{"formula": "CuAu-ordered GaAlAs2", "sg": "P-4m2", "case": "Ir on Al's site, an ordered alloy", "xc": "HSE", "Ir–As nearest-neighbour bond length for charge +2 [Å]": 2.36, "displacement of Ir from the lattice site in charge state +2 [Å]": 0.05, "Ir–As nearest-neighbour bond length for charge +1 [Å]": 2.38, "displacement of Ir from the lattice site in charge state +1 [Å]": 0.06, "Ir–As nearest-neighbour bond length for charge 0 [Å]": 2.38, "displacement of Ir from the lattice site in charge state 0 [Å]": 0.23}